LiAgSnN2 in P-4m2 | DFT-PBEsol | bulk modulus: 95 GPa